First-principles data

amorphous Ga-Zn oxide (Ga:Zn = 1:5), Zn atom (neighbours O at 1.92, 1.97, 1.99 and 2.04 Å; nearest metal Ga at 2.87 Å; 5.03 Å from the defect) at an O vacancy holding one H (charge 0; as H on metal; the missing O was bonded to 1 Ga and 2 Zn; nearest metals Ga at 1.8 Å, Zn at 1.9 Å, Zn at 1.9 Å, Zn at 3.2 Å and Zn at 3.3 Å); LAK on r²SCAN geometries (remark: not checked against measurements; a learned potential made the glass; it may ionize in a larger cell; the isotropic part lacks core polarization; this form is never the stable one in HSE06); ⁶⁷Zn isotropic hyperfine parameter A_iso: 14.6 MHz; smallest-magnitude ⁶⁷Zn A-tensor principal component: 13.8 MHz; ⁶⁷Zn hyperfine tensor eigenvalue of second-largest magnitude: 14.0 MHz; principal ⁶⁷Zn hyperfine coupling constant of largest magnitude: 15.9 MHz